Calculated properties

| formula | space group | case | functional | remark | result |
|---|---|---|---|---|---|
| ordered Hf$_{0.5}$Zr$_{0.5}$O$_{2}$ | Pc, no. 7 | V$_{Zr}$, polar orthorhombic phase, Hf and Zr in alternate (001) planes, charge -1, spin 1/2, about C1 symmetry, nucleus: O with 2 Hf at 2.15 to 2.22 Å and 2 Zr at 2.16 to 2.32 Å, 2.48 Å from the atom with the most spin | r²SCAN on HSE06 geometries | the state is in doubt | nuclear quadrupole coupling constant of ¹⁷O -1.07 MHz; Voronoi spin population of the atom 0.026 electrons |
| a-InGaZnO (In:Ga:Zn = 1:3:6) | - | O atom (bonded to 1 In and 2 Zn; to 1 In and 3 Zn without the defect; 3.58 Å from the defect) at an O vacancy (charge 0; the missing O was bonded to 1 Ga and 3 Zn; nearest metals Zn at 1.5 Å, Zn at 1.6 Å, Zn at 1.9 Å, Ga at 2.6 Å and Zn at 3.1 Å) | DFT (r2SCAN) | not checked against measurements; a learned potential made the glass; includes a lasting rearrangement of the glass; with the core hole its sign may differ | O 1s BE shift (initial state only) vs. mean O BE of the defect-free film -0.83 eV; O 1s binding energy shift without final-state effects, relative to the same atom in the absence of the defect -0.44 eV |